Calculated properties

formula & symmetry & case & theory & result \\
\hline
hexagonal Nb$_{3}$Te$_{4}$ & P6$_{3}$/m & - & TM & average DOS within approximately ±0.4 eV of the Fermi level 0.460 states/eV per atom \\
tetragonal RbCu$_{4}$Se$_{3}$ & P4/mmm & - & HSE06 hybrid DFT & average DOS within approximately ±0.4 eV of the Fermi level 0.360 states/eV per atom \\
ZrTaC2 & R-3m & neutral Ta vacancy, 32-atom cell & HSE06 hybrid DFT & average DOS within approximately ±0.4 eV of the Fermi level 0.162 states/eV per atom \\
tungsten (W) & - & substitutional Cd dopant ($\mathrm{Cd_{W}}$), 1 of 32 replaced & r2SCAN meta-GGA & average DOS within approximately ±0.4 eV of the Fermi level 0.408 states/eV per atom \\
orthorhombic TiAuZnGa & Pmmm & Zn-site Ag ($\mathrm{Ag_{Zn}}$), 1 of 8 replaced & HSE06 hybrid DFT & average DOS within approximately ±0.4 eV of the Fermi level 0.479 states/eV per atom \\
Ti5CuSb3 & P63/mcm & Ge substituting for Sb, 1 in 12 & r2SCAN meta-GGA & average DOS within approximately ±0.4 eV of the Fermi level 0.696 states/eV per atom \\
monoclinic HfPdSi & P2$_{1}$/m & neutral Hf monovacancy ($\mathrm{V_{Hf}}$) (next to 5 Hf, 5 Pd and 5 Si), supercell size: 36 atoms & r2SCAN meta-GGA & average DOS within approximately ±0.4 eV of the Fermi level 0.308 states/eV per atom \\
Hf2Pd2Te7Cl & P-3m1 & middle pair & HSE06 hybrid DFT & average DOS within approximately ±0.4 eV of the Fermi level 0.398 states/eV per atom \\
monoclinic La$_{4}$SnAsS$_{2}$ & P2/m & - & GGA-PBEsol & average DOS within approximately ±0.4 eV of the Fermi level 0.405 states/eV per atom \\
trigonal TaWV$_{2}$S$_{8}$ & P3m1 & neutral S monovacancy ($\mathrm{v_{S}}$) (site 4 of 8), supercell size: 36 atoms & MVS & average DOS within approximately ±0.4 eV of the Fermi level 0.289 states/eV per atom; electron spin polarization in an energy window around E$_{F}$ -36.94 %; total spin magnetic moment of the cell 7.5 μ_B; maximum site-projected spin moment 0.953 μ_B \\
tetragonal Mn$_{2}$Ir$_{2}$Co$_{2}$GaSi & P$\bar{4}$m2 & Ga-site Ge ($\mathrm{Ge_{Ga}}$), 1 of 4 replaced & r2SCAN+rVV10 & average DOS within approximately ±0.4 eV of the Fermi level 0.342 states/eV per atom; electron spin polarization in an energy window around E$_{F}$ 65.29 %; total spin magnetic moment of the cell 37.33 μ_B; maximum site-projected spin moment 3.519 μ_B \\
tetragonal RhPd$_{8}$ & I4/mmm & - & optB86b-vdW & average DOS within approximately ±0.4 eV of the Fermi level 1.793 states/eV per atom \\
monoclinic Y$_{6}$CSe$_{5}$ & C2/m & neutral Se monovacancy ($\mathrm{V_{Se}}$) (site 2 of 3), supercell size: 36 atoms & GGA-PBEsol & average DOS within approximately ±0.4 eV of the Fermi level 0.419 states/eV per atom \\
NiAs-type AuSn & - & Au-site Y ($\mathrm{Y_{Au}}$), 1 of 16 replaced & optB88-vdW & average DOS within approximately ±0.4 eV of the Fermi level 0.387 states/eV per atom \\
orthorhombic Ba$_{5}$Ag$_{2}$Sn & Fmmm & neutral Ag monovacancy ($\mathrm{V_{Ag}}$) (site 1 of 2), supercell size: 32 atoms & r2SCAN meta-GGA & average DOS within approximately ±0.4 eV of the Fermi level 0.924 states/eV per atom \\
Zr4InTe8 & R-3m & neutral In-on-Te antisite (3-fold site), 26-atom cell & GGA-PBEsol & average DOS within approximately ±0.4 eV of the Fermi level 0.491 states/eV per atom \\
TiMoS2Te2 & P-6m2 & W substituting for Mo, 1 in 4 & r2SCAN+rVV10 & average DOS within approximately ±0.4 eV of the Fermi level 0.593 states/eV per atom; electron spin polarization in an energy window around E$_{F}$ 8.70 %; total spin magnetic moment of the cell 0.450 μ_B; maximum site-projected spin moment 0.115 μ_B \\
trigonal Nb$_{3}$Mo$_{3}$Al$_{2}$C$_{4}$ & P3m1 & neutral Mo monovacancy ($\mathrm{V_{Mo}}$) (site 1 of 3), supercell size: 48 atoms & r2SCAN-L & average DOS within approximately ±0.4 eV of the Fermi level 0.459 states/eV per atom \\
CoPt2Ni & Pmm2 & neutral Pt vacancy (next to 4 Co, 2 Ni and 6 Pt), 32-atom cell & r2SCAN meta-GGA & average DOS within approximately ±0.4 eV of the Fermi level 0.942 states/eV per atom; electron spin polarization in an energy window around E$_{F}$ -61.84 %; total spin magnetic moment of the cell 28.68 μ_B; maximum site-projected spin moment 2.228 μ_B \\
tetragonal V$_{4}$Cr$_{3}$Ga & P4/mmm & neutral Cr-on-Ga antisite defect ($\mathrm{Cr_{Ga}}$), supercell size: 32 atoms & r2SCAN+rVV10 & average DOS within approximately ±0.4 eV of the Fermi level 0.879 states/eV per atom \\
tetragonal SrMgPt$_{2}$Zn & I$\bar{4}$m2 & Sr-site Ca ($\mathrm{Ca_{Sr}}$), 1 of 5 replaced & r2SCAN meta-GGA & average DOS within approximately ±0.4 eV of the Fermi level 0.330 states/eV per atom \\
C15 TiCo2 & Fd-3m & Ge substituting for Co, 1 in 16 & optB86b-vdW & average DOS within approximately ±0.4 eV of the Fermi level 1.388 states/eV per atom \\
tetragonal WPt$_{9}$Cu$_{2}$ & P4/mmm & neutral Cu-on-Pt antisite defect ($\mathrm{Cu_{Pt}}$) (site 3 of 4), supercell size: 48 atoms & HSE06 hybrid DFT & average DOS within approximately ±0.4 eV of the Fermi level 0.608 states/eV per atom \\
trigonal Ba$_{3}$InSb$_{2}$O$_{9}$ & P$\bar{3}$m1 & Ba-site Cs ($\mathrm{Cs_{Ba}}$) (site 1 of 2), 11.1% Cs-doped & HSE06 hybrid DFT & average DOS within approximately ±0.4 eV of the Fermi level 0.035 states/eV per atom \\